First-principles data

According to rev-vdW-DF2//r2SCAN+rVV10, tetrakis(tert-butoxo)hafnium adsorbed on a full inhibitor layer of butanethiol (bound by BuSH + OH* → C4H9S* + H2O; 3.3 per nm²), less one molecule per cell, on a-HfO2 slab with 6.7 surface OH per nm² (1.19 nm² cell) (remark: not checked against measurements; crowded by its periodic images; one patch of a glass that a learned potential made) has a ΔE_ads for the molecularly adsorbed state (negative = stable) of -0.85 eV.

At the HSE06-D3(BJ)//r2SCAN+rVV10 level, HfCl4 adsorbed on a full inhibitor layer of butanoic acid (bound by nPrCOOH + NH2* → C4H7O2* + NH3; 4.3 per nm²) on NH2/NH-terminated amorphous Si3N4 (4.3 NH2/nm², 4.3 NH/nm²) (1.16 nm² cell) (remark: not checked against measurements; one patch of a glass that a learned potential made; the slab has a lower form) shows a ΔE_ads for the molecularly adsorbed state (negative = stable) of -1.33 eV.

According to HSE06-D3(BJ)//r2SCAN+rVV10, MoO2Cl2 adsorbed on a full inhibitor layer of butylphosphonic acid (bound by BuPO3H2 + OH* → PC4H10O3* + H2O; 5.4 per nm²), less one molecule per cell, on amorphous Al2O3 with 7.2 OH per nm² (1.11 nm² cell) (remark: not checked against measurements; includes a rearrangement of the surface; one patch of a glass that a learned potential made; the reference layer relaxed to a lower form; the slab has a lower form) has a ΔE_ads for the molecularly adsorbed state (negative = stable) of -1.22 eV.

According to r2SCAN+rVV10, tetrakis(dimethylamido)hafnium adsorbed on a full inhibitor layer of bis(dimethylamino)dimethylsilane (bound by SiMe2(NMe2)2 → SiC6H17N2* + ½ H2; 2.0 per nm²), less one molecule per cell, on bare (110) face of molybdenum (1.54 nm² cell) (remark: not checked against measurements; the inhibitors move aside, over an unknown barrier) has a ΔE_ads for the molecularly adsorbed state (negative = stable) of -1.43 eV.

According to r2SCAN+rVV10, Mo(CO)6 adsorbed on a full inhibitor layer of benzotriazole (bound by benzotriazole → C6H5N3*; 2.0 per nm²) on bare (110) face of tungsten (1.48 nm² cell) (remark: not checked against measurements) has a ΔE_ads for the molecularly adsorbed state (negative = stable) of -0.62 eV.

At the HSE06-D3(BJ)//r2SCAN+rVV10 level, tricarbonyl(trimethylenemethane)ruthenium adsorbed on a full inhibitor layer of pivalic acid (bound by tBuCOOH + OH* → C5H9O2* + H2O; 0.7 per nm²) on methylated a-SiO2 (SiOCH model) with 2.8 Si-CH3 and 1.4 OH per nm² (1.45 nm² cell) (remark: not checked against measurements; one patch of a glass that a learned potential made; the slab may have a lower form) shows a ΔE_ads for the molecularly adsorbed state (negative = stable) of -0.63 eV.

At the rev-vdW-DF2//r2SCAN+rVV10 level, MoO2Cl2 adsorbed on a full inhibitor layer of butanethiol (bound by BuSH → C4H9S* + ½ H2; 5.7 per nm²), less one molecule per cell, on bare Ru(0001) (1.57 nm² cell) (remark: not checked against measurements; it binds more strongly between the inhibitors; the adsorbed precursor is ionized, so this holds only at about one per cell) shows a ΔE_ads for the molecularly adsorbed state (negative = stable) of -0.82 eV.

At the rev-vdW-DF2//r2SCAN+rVV10 level, tetrakis(ethylmethylamido)hafnium adsorbed on a full inhibitor layer of acetic acid (bound by AcOH → C2H3O2* + ½ H2; 6.7 per nm²) on bare Cu(111) (1.48 nm² cell) (remark: not checked against measurements) shows a ΔE_ads for the molecularly adsorbed state (negative = stable) of -0.50 eV.

At the rev-vdW-DF2//r2SCAN+rVV10 level, Mo(C6H6)2 adsorbed on clean TiN(100) surface (1.16 nm² cell) (remark: not checked against measurements; a structure isn't fully relaxed) shows a ΔE_ads for the molecularly adsorbed state (negative = stable) of -0.72 eV.

At the HSE06-D3(BJ)//r2SCAN+rVV10 level, tetrakis(dimethylamido)hafnium adsorbed on a full inhibitor layer of acetic acid (bound by AcOH + OH* → C2H3O2* + H2O; 3.9 per nm²), less one molecule per cell, on a-Ta2O5 slab with 4.7 surface OH per nm² (1.27 nm² cell) (remark: not checked against measurements; one patch of a glass that a learned potential made; the slab has a lower form) shows a ΔE_ads for the molecularly adsorbed state (negative = stable) of -1.52 eV.

According to ωB97M-V//r2SCAN+rVV10, (ethylcyclopentadienyl)(pyrrolyl)ruthenium adsorbed on amorphous TiO2 with 4.1 OH per nm² (1.46 nm² cell) (remark: not checked against measurements; one patch of a glass that a learned potential made) has a ΔE_ads for the molecularly adsorbed state (negative = stable) of -1.83 eV.

At the r2SCAN+rVV10 level, HfCl4 adsorbed on a full inhibitor layer of aniline (bound by aniline → C6H6N* + H*; 4.5 per nm²) on clean C54-TiSi2(001) surface (1.57 nm² cell) (remark: not checked against measurements; the slab has a lower form) shows a ΔE_ads for the molecularly adsorbed state (negative = stable) of -0.43 eV.